With r²SCAN, we obtain for ordered Hf0.5Zr0.5O2 (space group I-4m2) a volume of 14.2 Å³/atom.